Computed values

Formula; Symmetry; Functional; Calculated energy band gap [eV]
PbBiCuO2Se; P4/nmm, no. 129; HSE06; 1.0